Simulation summary

formula; space group; method; εs
W2MoTe4Se2; P3m1; r²SCAN and r²SCAN+rVV10; 14.0